{"formula": "orthorhombic TaRu", "sg": "Cmmm", "xc": "r²SCAN", "density of states at the Fermi level [per eV per atom]": 0.81}